Simulation summary

* GeZn2PSb in P4mm, No. 99, at a pressure of 3 GPa: vdW-DF-cx calculated band-gap energy 0.00 eV
* AlSc2N3 in Immm: DFT (PBE) calculated band-gap energy 0.50 eV